Computed values

At the RPA@r2SCAN level, ZrRh2Ga (Fm-3m, #225) (remark: doubtful: it includes the strain energy of another functional's geometry) shows a ΔH_f of -0.89 eV per atom.

At the r2SCAN level, Hf2Se (P63/mmc, #194) shows a ΔH_f of -0.93 eV per atom.

According to EAM (force field), Cu5Ni3 (Cmmm, #65) has a lowest zone-centre optic mode frequency (negative when imaginary) of 118.0 1/cm.

At the GLLB-SC level, Sb2O3 (P63mc, #186) shows a calculated band gap E_g of 1.88 eV. Experimentally, Sb2O3 (phase not stated) has a band gap of 4.2 eV.

At the HSE06 level, α-quartz GeO2 (P3121) (+1.5% uniaxial strain along [1-100]) shows a conduction-band effective mass of 0.42 m0.

At the PBEsol level, ZnCuMo2O8 (P-1) shows a cell volume per atom of 11.5 Å³ per atom.

According to WC, ScGe3S6H3 (R3m, #160) (remark: doubtful: it includes the strain energy of another functional's geometry) has a ΔH_f of -0.24 eV per atom.

At the PET-OMat-S (machine-learned potential) level, MoCr3Al2C2 (P3m1, #156) shows a ΔH_f of -0.20 eV per atom.

According to r2SCAN, BaAsP2 (P-1, #2) has a bulk modulus of 43 GPa.

According to r2SCAN, LaW2SiGeC (P4mm) has a cell volume per atom of 16.7 Å³ per atom.

According to PET-OMat-S (machine-learned potential), MnFeGe2 (P4/mmm, #123) has a bulk modulus of 177 GPa.

According to r2SCAN, Fe3Pd2Ni (Imma) (+1.6% biaxial strain in the (001) plane, other dimensions held) has a net magnetic moment μ of 1.77 μB/atom.

At the MVS level, MnNiGe (P63/mmc, #194) (↑↓↑↓ spin order) shows a calculated band gap E_g of 0.00 eV.

At the HSE06 level, FeB-type ZrSi shows a ΔH_f of -1.04 eV per atom. When ZrSi (Pnma) is measured, the formation enthalpy is -37 kcal/mol (FeB type, 298 K).

At the PET-OMAD-S (machine-learned potential) level, BaIn6Sn2 (P4/mmm, #123) (remark: doubtful: it relaxed to a cell whose proportions differ from the given one's by over 8%; without LO-TO splitting) shows a highest-frequency Γ mode without LO–TO splitting of 142 1/cm.

According to HSE06, Be4ZnTe5 (I-4m2, #119) has a ΔH_f of -0.50 eV per atom.